First-principles data

- Cl diffusion along the coincidence interface of Ru(0001) with Si-terminated 3C-SiC(111), commensurate 4:3 interface supercell, rotated 30°, SiC strained 1.4%/1.4%: r²SCAN (remark: this method missed its lab check; an idealized interface) migration barrier of the pair of substitutional Cl and a vacancy on Ru sites (along [2-1-10]) 2.80 eV, migration barrier of the pair of substitutional Cl and a vacancy on Ru sites (along [01-10]) 2.80 eV, migration barrier of the Cl interstitial or interstitialcy (along [2-1-10]) 1.39 eV, migration barrier of the Cl interstitial or interstitialcy (along [01-10]) 1.39 eV